InGaZnO4 quenched into the amorphous state at 3 K ps⁻¹, O atom (bonded to 1 In, 1 Ga and 2 Zn; 2.25 Å from the defect) at interstitial H (charge -1; as H on metal; nearest metals Zn at 1.6 Å, Ga at 2.0 Å, Zn at 2.2 Å, Zn at 2.8 Å and Ga at 2.9 Å) by DFT-r2SCAN (remark: such values missed their lab check; a learned potential made the glass; usually not the lowest form at this charge; the sign means little, as η is near 1) → electric quadrupole coupling constant C_Q of the O-17 nucleus -1.47 MHz, quadrupolar asymmetry parameter η_Q 0.93
amorphous In-Ga oxide (In:Ga = 3:1), O atom (bonded to 2 In and 1 Ga; 3.48 Å from the defect) at an O vacancy (charge 0; the missing O was bonded to 4 In; nearest metals In at 1.9 Å, In at 2.1 Å, In at 2.3 Å, In at 3.0 Å and Ga at 3.2 Å) by HSE06 on r2SCAN geometries (remark: such values missed their lab check; a learned potential made the glass; it may ionize in a larger cell) → electric quadrupole coupling constant C_Q of the O-17 nucleus -4.17 MHz
gaseous In(NMe3)⁻, triplet, anion of: (trimethylamine)indium by ωB97X-D3(BJ) (remark: more diffuse functions might bind the anion more; the ion is at best metastable) → Hirshfeld charge on In -0.89 e, Hirshfeld charge on the trimethylamine ligand -0.10 e, integrated spin density on the In atom (Hirshfeld partitioning) 1.75, Hirshfeld spin population on the trimethylamine ligand 0.25
gaseous CoO(OH), name: hydroxooxocobalt by ωB97X-D3(BJ) → shortest center-to-ligand Co-O distance 1.622 Å, longest center-to-ligand Co–O distance 1.778 Å, θ_O-Co-O 178 deg
an adatom of Cr on free-standing monolayer 2H-WSe2 by rev-vdW-DF2 (remark: not checked against measurements) → binding energy of the free neutral atom to the sheet (positive if bound) 0.90 eV
N(CH3)3 adspecies on the Al termination of Al3Ta(110) by rev-vdW-DF2 → shortest N-Al distance (adsorbate N, surface Al) 2.19 Å, d_C–N of the adsorbed species 1.48 Å
isolated Ge⁰–Ba⁰ atom pair, lowest electronic state found, positive if the Ba end is positive by scalar-relativistic r2SCAN → dipole moment μ at an interatomic distance of 1.3 Å 5.17 D, dipole moment μ at an interatomic distance of 1.4 Å 5.46 D, dipole moment μ at an interatomic distance of 1.5 Å 5.73 D, dipole moment μ at an interatomic distance of 1.6 Å 5.97 D, dipole moment μ at an interatomic distance of 1.8 Å 6.42 D, dipole moment μ at an interatomic distance of 2 Å 6.95 D
NC(O)O(a) → CO2(a) + N(a) on the Cu(111) facet by r2SCAN+rVV10//rev-vdW-DF2 (remark: the same calculation in rev-vdW-DF2 missed its lab check) → activation energy from the adsorbed reactant 0.56 eV
amorphous In-Ga-Sn oxide (In:Ga:Sn = 4:1:1) by DFT-r2SCAN (remark: a learned potential made the glass; not checked against measurements) → 4-fold coordinated Ga fraction 48 %, 5-fold coordinated Ga fraction 43 %, 6-fold coordinated Ga fraction 8 %
amorphous In-Ga-Zn oxide (In:Ga:Zn = 3:2:1), H atom (neighbours In at 1.86 Å (which has 5 O), In at 2.27 Å (5 O); nearest O at 2.73 and 2.73 Å) at an O vacancy holding one H (charge +1; as H on metal; the missing O was bonded to 3 In and 1 Ga; nearest metals Ga at 2.1 Å, In at 2.2 Å, In at 2.3 Å, In at 2.6 Å and Zn at 3.6 Å) by DFT-r2SCAN (remark: such values missed their lab check, which had only other elements; a learned potential made the glass) → quadrupolar coupling C_Q(²H) 0.034 MHz, quadrupolar asymmetry parameter η_Q 0.26
Mg:HfO2 in the antipolar Pbca phase, 3.12 cation% Mg, with compensating V_O on 1.56% of O sites, clamped to the polar phase's (001) plane at +1% biaxial strain, in its own lowest orientation, one quasi-random Hf31MgO63 cell by DFT (LDA) (remark: not checked against measurements) → pseudocubic lattice parameter, shortest axis 4.917 Å, b_pc (a_pc ≤ b_pc ≤ c_pc) 5.025 Å, maximum pseudocubic lattice parameter 5.226 Å
clean Pd(110) surface, recoil ejection of Pd from the surface, kick along the outward normal to the Pd atom, which has 7 Pd-Pd bonds to the surface and is outermost, 0.86 nm² cell at 0 K by r2SCAN+rVV10 on r2SCAN geometries (remark: the same calculation in r2SCAN missed its lab check on differences between elements' cohesive energies; r2SCAN probably overstates the slab's magnetism) → ΔE for removal of neutral Pd to infinity (all atoms frozen) 4.93 eV
alpha-quartz silicon(IV) oxide in P3_221, No. 154, interstitial nitrogen, net spin 1 μB at charge 0 and 0 μB at charge -1 by DD-r2SCAN (remark: such values missed their lab check) → vertical PL energy, conduction band electron captured by the defect at q = 0 1.75 eV, E_abs for electron photoemission to the conduction band from q = -1 (vertical) 6.58 eV, vertical emission energy for recombination of a valence band hole with the defect in charge state -1 4.00 eV, vertical valence-band-to-defect transition energy, initial charge 0 8.83 eV
Al/Ir-terminated (110) face of IrAl with one bromine atom substituted at a top-layer aluminum site, Br relaxes off the site by r2SCAN+rVV10 on rescaled rev-vdW-DF2 geometries (remark: the same calculation in rev-vdW-DF2 missed its lab check on pure metals) → ΔE for host + HBr(g) → host with Br replacing one Al + ½ H2(g) + Al(s) 1.62 eV, E_seg (vs. equivalent site 4.4 Å deep, negative when this site is preferred) -6.39 eV
a-Si3N4 surface bearing 4.3 NH2 groups and 4.3 NH groups per nm², reaction [C5H7O2]* + Mo(NtBu)2(NMe2)2 → NMe2* + [C5H7O2]Mo(NtBu)2(NMe2) (Mo(NtBu)2(NMe2)2 = bis(tert-butylimido)bis(dimethylamido)molybdenum) at a full inhibitor layer of acetylacetone (enol) (bound by Hacac + NH2* → C5H7O2* + NH3; 3.4 per nm²), less one molecule per cell,, 1.16 nm² cell by r2SCAN+rVV10 (remark: not checked against measurements; from a constrained structure, not a true saddle; its edge-sharing tetrahedra may be unusually reactive; one patch of a glass that a learned potential made; the slab has a lower form) → saddle-point energy relative to the isolated reactants 3.56 eV
Si substituting for one Co atom at a depth of 2.1 Å in Al/Co-terminated CoAl(110) by RPBE on rescaled rev-vdW-DF2 geometries (remark: the same calculation in rev-vdW-DF2 missed its lab check on pure metals; metastable, as a structure with a displaced host atom lies lower) → Si_Co defect formation energy (μ_Si from solid Si, μ_Co from ferromagnetic bulk Co) 1.19 eV, E_seg (vs. equivalent site 4.1 Å deep, negative when this site is preferred) -0.88 eV
initially bare AlN(10-10), after replacing 6.5 N per nm² by 3 F each, removal of one surface atom as AlF3(g), 0.93 nm² cell by RPBE//r2SCAN+rVV10 (remark: not checked against measurements; a rebuilt layer, which a real surface needn't reach; an upper bound) → minimum removal energy over the sites sampled, any ligands coming from the surface 1.62 eV
gas-phase reaction Al(OEt)3 + H2S → Al(OEt)2(SH) + EtOH by CCSD(T)//PBE0-D3(BJ) (remark: not checked against measurements; the saddle lies below the separated products; the reactants first form a complex; the barrier from the reactants' complex may be much higher) → single-step enthalpy of the transition state relative to separated reactants at 298 K -19.1 kJ mol⁻¹
bixbyite diindium trioxide, iron substituting for indium, charge 0, spin 5/2, on the In site with 6 O at a mean 2.19 Å, about C2 symmetry, nucleus: In with 6 O at 2.13 to 2.24 Å, 3.83 Å from the atom with the most spin, mean of 2 alike by DD-PBE0 on HSE06 geometries → Voronoi spin population of the atom 0.003 electrons
wurtzite GaN with Zn on 8.33% of the cation sites and Ti on 8.33% of the cation sites, (0001) film at +2% biaxial strain, one quasi-random Ga40Zn4Ti4N48 cell, single domain by DFT (LDA) (remark: the same calculation in r2SCAN+rVV10 missed its lab check) → effective piezoelectric coefficient d33,f of a clamped film along the film normal 4.05 pm/V
gas-phase ligand exchange Mo(CH2CHCH2)Cp(CO)2 + Zn(C2H5)2 → Mo(C2H5)Cp(CO)2 + Zn(CH2CHCH2)(C2H5) by PW6B95-D3(BJ)//ωB97X-D3(BJ) (remark: not checked against measurements) → 298 K enthalpy of the transition structure for elementary step 2 of 2 on the singlet PES relative to infinitely separated reactants 104.5 kJ mol⁻¹
polar Pca2₁ HfO2 containing La on 12.5% of cation sites together with compensating O-site vacancies on 3.12% of O sites, stress-free, one quasi-random Hf28La4O62 cell by DFT-HSE06 (remark: the polar phase is strongly distorted) → mean static dielectric constant at fixed strain 24.2, static relative permittivity ε_r along the long axis a at constant strain 22.0, clamped static relative permittivity along b 23.8, static k value along the polar c axis at fixed strain 26.8
monoclinic ZrO2(-111) hydroxylated to 4.5 bridged OH groups/nm², N atom (bonded to 2 H and C, and to Zr of the surface; donating an H bond to O) of intact adsorbed aniline, coverage 0.75 per nm² by r2SCAN ΔSCF on r2SCAN+rVV10 geometries (remark: not checked against measurements; a bond of the surface opens) → N 1s core-electron binding energy shift ΔCEBE relative to N with 2 H and C as bonded neighbours in aniline vapour -0.88 eV, initial-state part of the N 1s shift (relative to N bonded to 2 H and C in gaseous aniline) 0.68 eV, final-state (screening) part of the N 1s shift (relative to N bonded to 2 H and C in gaseous aniline) -1.56 eV
gaseous Zn(SMe), name: (methanethiolato)zinc by ωB97M-V//ωB97X-D3(BJ) → energy of the optimised cation relative to the vertically ionised molecule -0.07 eV, E(anion//anion) − E(anion//neutral) -0.19 eV